First-principles data

Q: What does HSE06@PBE give for HfZrGe2O8 (No. 82) (uniaxial strain ∥ [110]: +1%, transverse dimensions constant)?
A: The computed band gap is 5.79 eV.